bilayer of α-In2Se3-type Al2Se3 (fourfold side down) on α-In2Se3-type Al2Se3 (fourfold side up) in AcBbA AcCbA stacking, stacking notation starts at the bottom, capitals mark anions | r2SCAN+rVV10 (remark: not checked against measurements) | energy relative to AcBbA BaAcB stacking 64.01 meV per unit cell | spacing of the atomic planes bounding the van der Waals gap 3.986 Å